Calculated properties

According to DFT (PBEsol), a cadmium substitutional on indium (CdIn) in AuCu₄In [F4̄3m] (1 in 4) has a ΔE_sub of 0.1 eV.
According to HSE06 hybrid DFT, a (010) slab of Ga₂AlB₂P₅ [Cm] (7.1 Å film) has a calculated E_g of 1.6 eV.
At the r2SCAN+SOC level, a neutral Ge-on-Ga antisite in V5GaGe2 [C2/c] (32-atom cell) shows a mean density of states in a window of roughly ±0.4 eV centred on E_F of 0.753 states/eV per atom.
According to r2SCAN+rVV10+SOC, a tantalum substitutional on hafnium (TaHf) in Hf₂GaN [R3̄m] (1 in 14) (remark: doubtful: it includes the strain energy of another functional's geometry) has a ΔE_sub of 1.1 eV.
According to DFT (PBEsol), a neutral Ra-on-Ca antisite in Ra2CaPtO6 [Fm-3m] (40-atom cell, from the pure elements) has a defect formation energy of 4.1 eV.
At the DFT (PBEsol) level, a lead substitutional on indium (PbIn) (11-fold site) in BaAu₄In₆ [P6̄m2] (1 in 18) shows a ΔE_sub of 0.5 eV.
At the DFT (PBEsol) level, a selenium substitutional on nitrogen (SeN) (next to 1 As) in Mg₂AsN₃ [Cmc2₁] (1 in 24) (remark: doubtful: the cell isn't fully relaxed) shows a total spin magnetic moment of the cell of 0.667 μB and a maximum atom-resolved spin moment of 0.104 μB.
According to HSEsol, a sheet of VSnPtSe6 [Cm] (1 layer) has a magnetic moment per atom of 0.1 μ_B/atom.
According to r2SCAN+D3(BJ), a nanosheet of ScAgP₂Se₆ [P3̄1c] (4 layers) has an electron affinity (EA) of 4.1 eV.
According to DFT (PBEsol), MnPt5Ni6 [Cmmm] has a mean density of states in a window of roughly ±0.4 eV centred on E_F of 1.486 states/eV per atom, a near-E_F spin polarization of -12.13 %, a G_Hill of 91.01 GPa, a VRH Young's modulus of 238.2 GPa, a maximum atom-resolved spin moment of 3.284 μB and a VRH Poisson's ratio of 0.309.
According to rVV10, a sheet of PtSSe [R-3m] (2 layers) has an electron affinity (EA) of 5.2 eV.
According to DFT (PBEsol), a (100) slab of WTiSi₂ [Pmn2₁] (7.9 Å film) has a mean density of states in a window of roughly ±0.2 eV centred on E_F of 0.764 states/eV per atom.
At the HISS level, a neutral Ge vacancy in AuGeAs2 [I-42d] (32-atom cell) shows a mean density of states in a window of roughly ±0.4 eV centred on E_F of 0.402 states/eV per atom.
According to r2SCAN meta-GGA, a (110) slab of RhCo₂Ni₂Al₅ [P4/mmm] (6.1 Å film) has a magnetic moment per atom of 0.1 μ_B/atom.
At the SevenNet-0 (machine-learned potential) level, Li2Ba2BiSb [Imma] shows a G_Hill of 15.59 GPa, a VRH Young's modulus of 40.26 GPa, a max. Γ phonon freq. (computed cell) of 270.1 cm^-1, an energy of mixing ΔE_mix (reference states: LiBaBi and LiBaSb, both in space group P4/nmm) of 2.164 meV atom⁻¹, a VRH Poisson's ratio of 0.291 and a v_L (polycrystal) of 3.134 km/s.
According to r2SCAN meta-GGA, neutral silver on the lanthanum site (AgLa) (17-fold site) in La₃Ag₅Zn₆ [C2/m] (28-atom cell) has an average nearest-neighbor outward relaxation at the defect site of -0.055 Å and a maximum host-atom displacement Δr_max of 0.259 Å.
At the HSE06 hybrid DFT level, Na substituting for Si in C40 TaSi2 [P6422] (5.56% Na) shows a mean density of states in a window of roughly ±0.4 eV centred on E_F of 0.228 states/eV per atom.
At the HSE06 hybrid DFT level, a bismuth substitutional on zirconium (BiZr) in MgZr₃N [Pm3̄m] (1 in 24) shows a ΔE_sub of 3.1 eV.
At the HSE06 hybrid DFT level, a (110) slab of MgTiCuIn [P4mm] (4.3 Å film) shows an E_vac − E_F of 3.8 eV.
At the HSE06 hybrid DFT level, Mn6Co5Ni [Immm] shows a calculated E_g of 0.0 eV.
At the SevenNet-l3i5 (machine-learned potential) level, a palladium substitutional on rhodium (PdRh) (site 1 of 3) in Zr₃MoRh₂ [P3̄m1] (1 in 12) shows a ΔE_sub of 0.3 eV.
According to DFT (PBEsol), neutral interstitial bismuth (Biᵢ) in PtPd₉Bi₂ [P4/mmm] (24-atom cell, from the pure elements) (remark: doubtful: the cell, or its vacuum, may be too small for this result) has a defect formation energy of 3.4 eV.
At the DFT (PBEsol) level, a (100) slab of Ca₄Zn₃In [I4/mmm] (5.2 Å film) shows a mean density of states in a window of roughly ±0.2 eV centred on E_F of 0.654 states/eV per atom.
At the DFT (PBEsol) level, a chlorine substitutional on sulfur (ClS) in AgCu₂GaS₄ [I4̄2m] (1 in 16) shows a ΔE_sub of -0.6 eV.